DFT results

Within PBEsol on HSE06 geometries, a Cu interstitial adjacent to a Ba atom occupying a Hf lattice site in m-HfO2 (charge 0, spin 1/2, about C1 symmetry, nucleus: Hf with 7 O at 2.06 to 2.22 Å and 1 Cu at 2.55 Å, 2.55 Å from the atom with the most spin) is found to have a net spin on the atom (in its Voronoi cell) of -0.004 electrons. A F atom occupying a C lattice site adjacent to a Be atom occupying a Si lattice site in 4H-CSi (4H polytype, charge 0, spin 1/2, on the hexagonal site of Si and the quasi-cubic site of C, about C1 symmetry, nucleus: C with 4 Si at 1.88 to 1.89 Å, 4.6 Å from the atom with the most spin) was studied in r2SCAN on HSE06 geometries (remark: this charge is never the stable one), where its net spin on the atom (in its Voronoi cell) equals 0.015 electrons. Within HSE06, a Li interstitial adjacent to Au on a lattice site in Si (charge -1, spin 1/2, about C1 symmetry, nucleus: Au with 4 Si at 2.35 to 2.44 Å and 1 Li at 2.44 Å, part of the defect, 2.44 Å from the atom with the most spin) is found to have a net spin on the atom (in its Voronoi cell) of 0.189 electrons, a net s spin on the atom (in its PAW sphere) of -0.001 electrons, a net p spin on the atom (in its PAW sphere) of 0.071 electrons and a net d spin on the atom (in its PAW sphere) of 0.061 electrons. Within r2SCAN on HSE06 geometries, a Ti atom occupying a Hf lattice site adjacent to a Ga atom occupying a Hf lattice site in ordered Hf0.5Zr0.5O2 (space group Pc) (polar orthorhombic phase, Hf and Zr in alternate (001) planes, charge 0, spin 1/2, about C1 symmetry, nucleus: Zr with 7 O at 2.03 to 2.25 Å, 2.18 Å from the atom with the most spin) (remark: a lower, rearranged state exists) is found to have a net spin on the atom (in its Voronoi cell) of -0.005 electrons.